Relaxed structures from a DFT study of a regular Hf atom (as a self-trapping site) near the interface of HfO2/SiO2 on Si(001) (model 2)

They can include metastable forms and reference structures, such as a clean host or a free molecule. Learned potentials proposed many of the starting structures, and made any amorphous part.

A periodic cell (H4Hf33O130Si122, charge -1, net moment 1 μB), relaxed in r2SCAN:
289
Lattice="10.8885 0 0 0 10.8885 0 -0.2638 -0.329 39.0348" pbc="T T T"
O 7.945 7.984 0.188
O 2.742 8.058 0.244
O 2.661 2.571 0.342
Si 1.649 6.888 0.604
Si 9.019 9.17 0.568
Si 1.572 1.421 0.747
Si 7.351 1.624 0.651
Si 8.968 3.432 0.736
Si 6.837 6.878 0.689
Si 3.84 9.18 0.749
Si 3.741 3.705 0.806
Si 10.773 8.017 1.742
Si 5.459 2.517 1.863
Si 8.022 5.234 1.918
Si 10.768 2.525 1.969
Si 2.666 10.72 2.045
Si 8.089 10.753 2.049
Si 2.615 5.306 2.074
Si 5.363 8.026 2.089
Si 9.459 6.632 3.211
Si 4.089 1.198 3.321
Si 6.688 3.912 3.333
Si 1.213 9.333 3.272
Si 9.514 1.142 3.401
Si 1.204 3.935 3.353
Si 4.017 6.624 3.414
Si 6.696 9.427 3.41
Si 2.66 2.569 4.639
Si 8.112 7.996 4.635
Si 8.092 2.548 4.665
Si 5.359 5.246 4.736
Si 10.758 5.306 4.687
Si 2.598 8.004 4.667
Si 10.838 10.67 4.736
Si 5.345 10.748 4.77
Si 1.324 1.188 6.027
Si 9.421 3.919 6.047
Si 1.261 6.643 6.043
Si 6.745 6.639 6.027
Si 6.739 1.219 6.072
Si 3.983 3.905 6.077
Si 9.443 9.33 6.067
Si 3.955 9.355 6.059
Si 5.376 2.566 7.423
Si 10.824 2.55 7.362
Si 2.62 5.287 7.403
Si 8.075 5.281 7.404
Si 5.349 7.984 7.375
Si 10.807 7.983 7.418
Si 2.632 10.723 7.424
Si 8.08 10.716 7.403
Si 9.456 1.201 8.741
Si 6.712 9.335 8.744
Si 4.017 1.188 8.756
Si 1.27 3.913 8.752
Si 6.729 3.938 8.793
Si 3.989 6.643 8.773
Si 9.438 6.626 8.766
Si 1.269 9.352 8.78
Si 2.662 2.565 10.076
Si 8.14 2.59 10.117
Si 5.347 5.287 10.136
Si 10.781 5.256 10.108
Si 2.64 8.013 10.144
Si 8.076 7.984 10.106
Si 5.362 10.697 10.088
Si 10.756 10.69 10.105
Si 1.265 1.191 11.362
Si 6.764 1.175 11.382
Si 4.009 3.898 11.485
Si 1.227 6.629 11.454
Si 6.73 6.642 11.494
Si 9.395 9.337 11.508
Si 4.019 9.38 11.507
Si 9.473 3.945 11.562
Si 5.441 2.495 12.747
Si 0.023 2.526 12.801
Si 2.598 5.272 12.775
Si 10.737 7.947 12.85
Si 8.035 10.743 12.827
Si 2.586 10.776 12.755
Si 8.047 5.294 12.916
Si 5.422 8.041 12.857
Si 9.493 1.184 14.105
Si 3.969 1.255 14.088
Si 4.004 6.628 14.076
Si 1.258 9.361 14.089
Si 6.725 3.809 14.229
Si 1.376 3.854 14.229
Si 6.666 9.485 14.315
Si 9.344 6.689 14.353
Si 4.958 4.902 15.303
Si 2.815 8.172 15.345
Si 3.392 3.125 15.412
Si 10.533 4.925 15.374
Si 10.647 10.539 15.429
Si 8.376 2.657 15.524
Si 4.874 10.541 15.532
Si 8.285 8.465 15.682
O 9.423 3.85 15.918
O 3.87 9.296 15.917
O 9.527 9.478 16.034
H 0.409 0.29 16.609
O 2.11 7.451 16.634
H 5.269 5.259 16.72
O 0.407 5.35 16.739
O 8.043 1.889 16.938
O 5.056 0.394 16.997
O 3.796 2.719 16.996
O 7.57 8.316 17.185
Si 1.183 6.489 17.51
Si 4.646 1.687 17.897
O 0.04 7.406 18.199
Si 7.602 1.458 18.431
O 7.577 10.707 18.526
O 6.079 2.06 18.615
O 2.105 5.65 18.563
Si 7.579 9.095 18.605
O 3.887 7.447 19.111
O 3.588 1.497 19.153
O 4.177 9.971 19.438
O 6.334 8.529 19.521
O 8.88 8.587 19.456
O 8.64 2.036 19.553
Si 10.356 7.917 19.599
Si 3.056 6.198 19.726
Si 4.765 8.549 19.901
Si 3.64 0.348 20.252
O 4.154 5.168 20.278
O 0.57 8.799 20.325
O 9.988 6.6 20.548
O 10.476 3.8 20.594
Si 9.644 2.394 20.803
O 6.766 5.815 20.768
O 2.019 6.59 20.945
O 2.231 -0.106 20.975
O 10.725 1.145 20.993
Si 5.408 5.124 21.296
O 4.578 0.713 21.507
O 4.272 8.378 21.462
O 5.575 3.576 21.691
Hf 8.262 6.742 21.65
Hf 1.956 8.532 21.743
O 6.989 10.495 21.737
Hf 0.243 5.264 21.82
Si 1.01 0.561 21.93
O 8.787 2.446 22.194
O 9.122 8.667 22.246
Si 5.696 0.247 22.531
O 6.835 7.98 22.645
Si 7.717 9.38 22.678
O 0.677 10.042 22.721
O 9.174 5.478 22.778
O 5.079 5.77 22.813
O 1.641 1.623 22.927
O 0.572 7.384 23.001
O -0.013 3.776 23.11
O 2.051 5.043 23.145
O 6.09 1.517 23.477
Hf 5.403 3.549 23.627
Hf 4.929 7.736 23.626
O 2.926 8.221 23.555
O 5.398 10.011 23.699
Hf 9.109 3.341 23.926
Hf 1.622 3.221 24.138
Hf 10.373 8.885 24.053
O 8.145 10.076 24.078
O 3.685 2.801 24.322
O 7.198 4.006 24.288
Hf 1.963 6.583 24.485
O 8.956 7.747 25.006
Hf 6.691 0.385 25.235
O -0.124 2.428 25.221
O 3.825 6.549 25.185
O 8.269 1.871 25.277
O 6.155 7.516 25.294
O 0.662 5.246 25.379
O 0.085 10.277 25.44
O 0.664 7.852 25.645
O 5.217 4.352 25.877
O 9.104 4.499 25.927
Hf 9.976 6.356 26.141
O 5.839 1.935 26.172
O 2.055 3.349 26.158
Hf 9.811 0.848 26.295
Hf 3.919 2.696 26.432
Hf 7.177 3.596 26.405
Hf 7.493 8.556 26.473
O 5.721 10.018 26.452
O 8.22 10.485 26.554
Hf 5.171 6.273 26.757
Hf 0.232 3.722 27.036
O 3.315 0.9 27.204
Hf 1.221 9.46 27.17
O 3.1 8.737 27.285
O 6.856 5.234 27.534
O 8.955 7.55 27.506
O 9.729 2.341 27.691
O 0.056 0.065 27.9
O -0.158 5.567 27.886
O 6.245 7.761 27.863
Hf 4.515 10.084 28.145
O 3.822 6.125 28.239
O 7.25 2.797 28.311
O 3.853 3.397 28.34
O 1.115 2.705 28.532
O 0.753 8.065 28.51
O 6.461 10.081 29.099
Hf 2.836 1.738 29.159
Hf 2.73 7.63 29.247
O 2.36 10.221 29.19
Hf 9.925 7.134 29.312
O 4.639 0.84 29.383
Hf 10.485 1.383 29.457
Hf 7.167 4.492 29.529
O 8.609 0.729 29.624
Hf 6.614 1.267 29.567
O 4.424 8.578 29.666
O 8.875 5.445 29.753
Hf 6.378 8.092 29.917
Hf 4.106 4.677 30.004
O 5.904 5.999 29.995
O 8.518 8.392 30.104
O 5.666 3.171 30.266
O 1.433 1.246 30.524
O 2.691 5.969 30.503
O 2.902 3.183 30.824
O 10.49 10.429 30.798
O -0.165 6.452 31.015
O 10.464 2.846 31.05
O 1.86 8.215 31.055
Hf 1.625 10.185 31.189
Hf 8.511 10.294 31.251
O 7.849 3.807 31.375
O 7.027 1.1 31.506
Hf 9.697 4.722 31.579
O 6.752 9.206 31.679
Hf 1.363 2.709 32.037
O 3.378 10.408 32.048
O 4.936 4.705 32.141
Hf 1.558 6.53 32.249
Hf 6.153 2.86 32.327
O 0.807 4.585 32.478
O 5.409 7.395 32.558
O 1.116 0.716 32.92
O 4.724 1.593 32.909
Si 4.756 5.992 33.144
Si 6.181 8.719 33.128
O 8.847 10.337 33.221
Si 4.191 0.129 33.293
O 9.005 5.394 33.282
O 3.195 6.257 33.346
O 0.595 7.615 33.587
O 5.277 9.897 33.763
O 6.589 3.338 34.178
O 7.407 8.416 34.151
Si 1.66 0.913 34.436
O 1.582 2.612 34.376
O 5.627 5.771 34.475
O 3.15 0.34 34.558
Si 8.548 9.529 34.599
Si 9.25 5.156 34.852
O 10.194 3.821 34.99
Si 0.053 7.653 35.096
Si 6.408 4.555 35.208
O 9.922 8.91 35.214
Si 0.802 3.571 35.531
O 10.05 6.372 35.516
O 0.753 0.394 35.649
O 7.885 4.998 35.691
O 1.634 4.908 35.752
O 7.894 10.381 35.826
O 1.347 7.548 36.101
O 5.49 4.262 36.497
Si 1.939 6.17 36.755
O 0.73 2.664 36.861
O 3.558 6.176 36.925
Si 0.225 1.124 37.015
O 9.514 1.074 37.084
Si 8.343 -0.032 37.31
Si 4.688 5.181 37.561
O 7.115 0.671 38.121
O 1.15 5.88 38.152
O 8.99 9.635 38.177
O 0.85 0.452 38.331
H 9.079 3.486 38.381
O 5.764 6.053 38.389
O 3.929 4.105 38.467
H 4.207 9.447 38.575

A periodic cell (H4Hf33O130Si122, charge -1, net moment 1 μB), relaxed in HSE06:
289
Lattice="10.8885 0 0 0 10.8885 0 -0.2638 -0.329 39.0348" pbc="T T T"
O 7.954 7.974 0.22
O 2.737 8.061 0.29
O 2.674 2.571 0.378
Si 1.648 6.891 0.643
Si 9.021 9.163 0.594
Si 7.361 1.62 0.685
Si 6.841 6.874 0.709
Si 1.585 1.421 0.766
Si 8.973 3.426 0.775
Si 3.752 3.704 0.836
Si 3.842 9.178 0.779
Si 10.773 8.015 1.775
Si 5.467 2.513 1.89
Si 8.024 5.231 1.944
Si 10.778 2.517 1.993
Si 2.62 5.303 2.101
Si 5.368 8.021 2.112
Si 2.671 10.719 2.07
Si 8.095 10.745 2.075
Si 9.462 6.626 3.234
Si 4.096 1.193 3.342
Si 1.218 9.331 3.294
Si 9.524 1.133 3.42
Si 1.21 3.929 3.375
Si 6.695 3.907 3.356
Si 4.025 6.618 3.436
Si 6.7 9.421 3.431
Si 8.101 2.541 4.68
Si 2.668 2.563 4.657
Si 10.762 5.3 4.704
Si 2.604 7.999 4.683
Si 8.116 7.99 4.654
Si 5.364 5.238 4.756
Si 5.349 10.741 4.788
Si 10.844 10.664 4.757
Si 1.332 1.181 6.04
Si 6.75 6.631 6.041
Si 6.746 1.212 6.082
Si 3.989 3.897 6.093
Si 9.428 3.912 6.06
Si 1.267 6.637 6.053
Si 3.96 9.348 6.073
Si 9.449 9.323 6.081
Si 10.831 2.542 7.369
Si 5.383 2.558 7.432
Si 2.625 5.28 7.41
Si 8.08 5.272 7.413
Si 5.354 7.975 7.383
Si 10.813 7.974 7.427
Si 2.638 10.715 7.434
Si 8.085 10.709 7.411
Si 9.463 1.193 8.742
Si 6.718 9.325 8.745
Si 4.024 1.178 8.759
Si 1.277 3.905 8.755
Si 6.736 3.929 8.797
Si 3.994 6.634 8.775
Si 9.444 6.617 8.77
Si 1.274 9.344 8.784
Si 2.67 2.558 10.073
Si 8.15 2.581 10.113
Si 10.787 5.246 10.104
Si 5.35 5.276 10.131
Si 2.646 8.002 10.14
Si 8.081 7.976 10.102
Si 5.368 10.686 10.084
Si 10.76 10.681 10.101
Si 1.271 1.183 11.35
Si 6.772 1.163 11.368
Si 1.232 6.618 11.444
Si 4.016 3.887 11.48
Si 6.734 6.63 11.481
Si 9.399 9.329 11.498
Si 4.026 9.368 11.498
Si 9.481 3.934 11.555
Si 5.452 2.483 12.73
Si 2.59 10.765 12.734
Si 0.031 2.515 12.789
Si 2.602 5.261 12.761
Si 10.741 7.936 12.83
Si 5.428 8.026 12.84
Si 8.039 10.734 12.813
Si 8.05 5.283 12.896
Si 3.978 1.24 14.058
Si 9.499 1.172 14.088
Si 4.01 6.614 14.055
Si 1.264 9.349 14.063
Si 1.384 3.843 14.213
Si 6.736 3.795 14.208
Si 9.345 6.679 14.325
Si 6.672 9.469 14.292
Si 4.965 4.883 15.271
Si 10.535 4.919 15.348
Si 2.819 8.161 15.321
Si 3.403 3.106 15.38
Si 10.654 10.524 15.403
Si 8.387 2.649 15.507
Si 4.88 10.523 15.499
Si 8.293 8.452 15.658
O 9.428 3.846 15.89
O 3.875 9.284 15.881
O 9.536 9.46 15.997
H 0.414 0.269 16.587
O 2.109 7.446 16.609
H 5.272 5.238 16.688
O 0.399 5.359 16.71
O 8.066 1.883 16.923
O 5.072 0.374 16.96
O 3.811 2.696 16.96
O 7.587 8.309 17.166
Si 1.186 6.483 17.483
Si 4.66 1.664 17.859
O 0.05 7.403 18.181
Si 7.618 1.444 18.409
O 2.106 5.631 18.525
O 7.611 10.693 18.508
O 6.092 2.033 18.578
Si 7.582 9.083 18.586
O 3.602 1.468 19.111
O 3.921 7.383 19.062
O 4.103 9.92 19.377
O 8.645 2.019 19.54
O 8.856 8.534 19.46
O 6.314 8.551 19.488
Si 10.357 7.9 19.578
Si 3.062 6.162 19.69
Si 4.742 8.524 19.848
Si 3.632 0.315 20.203
O 4.142 5.125 20.261
O 0.552 8.792 20.311
O 9.997 6.584 20.523
O 10.48 3.765 20.588
O 6.748 5.798 20.738
Si 9.646 2.366 20.793
O 2.022 6.573 20.897
O 2.231 -0.113 20.953
O 10.726 1.118 20.983
Si 5.401 5.094 21.27
O 4.604 0.657 21.435
O 4.235 8.355 21.403
Hf 8.249 6.742 21.591
O 5.583 3.552 21.676
Hf 1.967 8.504 21.699
Hf 0.223 5.241 21.804
O 7.003 10.487 21.804
Si 1.014 0.538 21.914
O 8.792 2.409 22.183
O 9.086 8.675 22.301
Si 5.656 0.204 22.529
O 6.799 7.931 22.601
O 9.152 5.473 22.71
Si 7.655 9.328 22.734
O 0.696 10.016 22.705
O 5.064 5.729 22.79
O 1.628 1.604 22.916
O 0.576 7.346 22.969
O -0.041 3.776 23.118
O 2.029 5.012 23.123
O 6.002 1.473 23.494
O 2.908 8.172 23.509
Hf 5.385 3.564 23.609
Hf 4.91 7.726 23.609
O 5.302 9.944 23.643
Hf 9.088 3.305 23.917
Hf 10.413 8.828 24.022
Hf 1.593 3.196 24.129
O 7.957 9.936 24.204
O 3.669 2.841 24.327
O 7.184 3.973 24.276
Hf 1.968 6.548 24.459
O 8.982 7.695 24.961
O -0.149 2.402 25.209
O 3.82 6.56 25.179
Hf 6.643 0.411 25.262
O 8.251 1.849 25.268
O 6.143 7.526 25.262
O 0.671 5.223 25.381
O 0.027 10.229 25.435
O 0.675 7.818 25.608
O 5.219 4.396 25.863
O 9.093 4.485 25.901
Hf 9.987 6.335 26.13
O 5.818 1.986 26.181
O 2.023 3.309 26.15
Hf 9.794 0.83 26.304
Hf 3.917 2.779 26.425
Hf 7.168 3.617 26.402
Hf 7.546 8.576 26.369
O 5.67 10.061 26.449
O 8.189 10.514 26.592
Hf 5.182 6.325 26.759
Hf 0.212 3.701 27.029
O 3.083 8.828 27.227
Hf 1.183 9.416 27.163
O 3.345 1.013 27.288
O 6.845 5.246 27.532
O 8.999 7.587 27.457
O 9.732 2.32 27.691
O 6.327 7.796 27.801
O 0.073 0.063 27.89
O 10.681 5.531 27.876
Hf 4.472 10.164 28.143
O 7.244 2.82 28.313
O 3.862 3.547 28.328
O 3.842 6.244 28.256
O 0.751 7.994 28.476
O 1.103 2.737 28.55
O 6.454 10.157 29.076
Hf 2.902 1.939 29.193
O 2.319 10.03 29.225
Hf 9.921 7.126 29.297
Hf 2.723 7.753 29.288
O 4.603 0.87 29.454
Hf 10.52 1.383 29.463
Hf 7.165 4.512 29.526
Hf 6.607 1.294 29.584
O 4.477 8.632 29.623
O 8.618 0.785 29.672
O 8.865 5.464 29.77
Hf 6.432 8.169 29.829
Hf 4.138 4.826 30.018
O 5.94 6.065 29.983
O 8.562 8.453 30.062
O 5.647 3.228 30.263
O 1.52 1.266 30.504
O 2.72 6.075 30.533
O 2.897 3.314 30.822
O 10.506 10.506 30.825
O -0.162 6.441 31.006
O 10.498 2.849 31.054
O 1.806 8.244 31.112
Hf 1.639 10.212 31.212
Hf 8.525 10.335 31.276
O 7.848 3.806 31.363
O 6.999 1.122 31.521
Hf 9.699 4.72 31.582
O 6.794 9.174 31.671
Hf 1.387 2.741 32.04
O 4.964 4.789 32.138
O 3.383 10.391 32.089
Hf 6.134 2.903 32.322
Hf 1.544 6.542 32.271
O 0.795 4.594 32.49
O 5.336 7.472 32.663
O 1.154 0.768 32.933
O 4.659 1.66 32.853
Si 6.186 8.768 33.135
Si 4.739 6.036 33.187
O 8.848 10.361 33.245
Si 4.202 0.183 33.286
O 9.009 5.366 33.294
O 3.168 6.228 33.376
O 0.579 7.598 33.622
O 5.35 10.012 33.737
O 6.541 3.34 34.188
O 7.4 8.451 34.166
O 1.594 2.645 34.405
Si 1.691 0.953 34.453
O 5.611 5.776 34.506
O 3.184 0.391 34.571
Si 8.546 9.548 34.619
Si 9.24 5.147 34.867
O 10.195 3.825 35.023
Si 0.033 7.647 35.124
Si 6.386 4.552 35.223
O 9.915 8.914 35.228
O 10.015 6.375 35.535
Si 0.8 3.58 35.562
O 0.787 0.413 35.659
O 7.872 4.973 35.692
O 1.62 4.918 35.799
O 7.903 10.39 35.856
O 1.32 7.544 36.137
O 5.478 4.269 36.52
Si 1.926 6.177 36.796
O 0.731 2.666 36.885
Si 0.248 1.122 37.03
O 3.543 6.177 36.969
O 9.54 1.055 37.107
Si 8.356 -0.033 37.339
Si 4.684 5.186 37.589
O 7.139 0.678 38.154
O 1.141 5.893 38.193
O 8.991 9.63 38.207
O 0.876 0.457 38.346
H 9.078 3.474 38.419
O 5.764 6.056 38.412
O 3.947 4.107 38.505
H 4.204 9.439 38.601
